Calculated properties

ZrTiN (Pmn21), (100) surface, 7.9 Å film by MACE-MPA-0 (machine-learned potential) => surface energy 2.11 J/m2
α-As2Te3 (C2/m), Sc substituting for Te (site 1 of 3), 1 in 18 by r²SCAN+rVV10 => substitution energy -0.76 eV
Na3LaCl6 (R-3, rhombohedral) by HSE06 => volume 28.9 Å³/atom
TaRh3 (P63/mmc, hexagonal), (0001) facet, 6.6-Å-thick slab by r2SCAN => work function 5.00 eV
K2Na2SSe (P4mm, tetragonal), neutral H interstitial, supercell of 24 atoms by HSE06 => calculated widest gap near the Fermi level 1.603 eV, calculated gap between filled and empty levels 1.603 eV, net spin moment of the cell 1 μB, largest spin moment on one atom 0.363 μB
Pt2CuAl (P4/mmm, tetragonal), Ta dopant on an Al site, substituted fraction x = 1/8 by r2SCAN => density of states within about 0.4 eV of the Fermi level 0.231 states/eV per atom
Zr4SiGeAs2Te4 (I-42m, tetragonal) by rev-vdW-DF2 => formation energy -0.85 eV/atom
LaAuZnAs2 (P3m1), (11-20) surface, 4.3 Å film by r²SCAN+SOC (remark: doubtful: it includes the strain energy of another functional's geometry) => surface energy 0.60 J/m2
GaBP2 (Pm, monoclinic), neutral Ga self-interstitial, 24-atom cell, chemical potentials of the pure elements by LDA (remark: doubtful: it includes the strain energy of another functional's geometry) => formation energy 3.95 eV
TiAu9 (C2/m), In substituting for Au (site 2 of 5), 1 in 27 by PBEsol => density of states within about 0.4 eV of the Fermi level 0.429 states/eV per atom
CdZn3S2Se2 (Pm, monoclinic), neutral S-on-Cd antisite, supercell of 32 atoms by HSE06 => calculated widest gap near the Fermi level 2.216 eV, calculated gap between filled and empty levels 2.216 eV
Ti2NbRu6Al3 (P-3m1, trigonal), (10-10) facet, 7.4-Å-thick slab by rev-vdW-DF2 => calculated band gap 0.00 eV
SrCa4Au2, (001)-oriented slab, slab thickness of about 8 Å, indexed in the ordered cell, Ca atoms nearest the surface replaced with Ba by HSE06 => calculated band gap 0.00 eV
SnTe3 (P4/nmm, tetragonal), (1 0 0) facet, 4.4-Å-thick slab by HSE06 (remark: doubtful) => density of states within about 0.2 eV of the Fermi level 0.223 states/eV per atom
SrGa2Al6 (P4/mmm, tetragonal), neutral vacant Ga site, 36-atom cell, chemical potentials of the pure elements by WC (remark: doubtful: it includes the strain energy of another functional's geometry) => formation energy 0.86 eV
ScHfRuCo (F-43m, cubic) by LDA => density of states within about 0.4 eV of the Fermi level 0.491 states/eV per atom
ZrIrIn5 (P4/mmm), Hf substituting for Zr, 1 in 4 by HSE12s => density of states within about 0.4 eV of the Fermi level 0.353 states/eV per atom
Ir6CoGa5 (Immm, orthorhombic), (0 0 1) facet, 12.7-Å-thick slab by MACE-MPA-0 (machine-learned potential) => surface energy 1.26 J/m2
D019 Ti3In (P63/mmc) by PBEsol+DMFT => largest lasting moment of a d shell in the paramagnet 0.218 μB, largest instantaneous moment of a d shell 1.687 μB
CaBi2HfO6 (R3, rhombohedral), Ge dopant on a Bi site (site 2 of 2), substituted fraction x = 1/6 by MACE-MPA-0 (machine-learned potential) => substitution energy 0.76 eV
LaNi6Ge4 (P-6m2, hexagonal), In dopant on a Ge site (9-fold site), substituted fraction x = 1/12 by optB88-vdW => density of states within about 0.4 eV of the Fermi level 0.597 states/eV per atom
CrPd5P (P4/mmm, tetragonal), Se dopant on a P site, substituted fraction x = 1/4 by PBEsol => density of states within about 0.4 eV of the Fermi level 0.738 states/eV per atom, spin polarisation near the Fermi level 69.56 %, net spin moment of the cell 13.91 μB, largest spin moment on one atom 3.161 μB
YbHg (Pm-3m), neutral Hg interstitial, 32-atom cell, Yb-rich by optPBE-vdW (remark: doubtful: it includes the strain energy of another functional's geometry) => formation energy 3.55 eV
SnGe2Si5 (Pmm2), Ga substituting for Ge (site 2 of 2), 1 in 8 by MACE-MPA-0 (machine-learned potential) => substitution energy 0.25 eV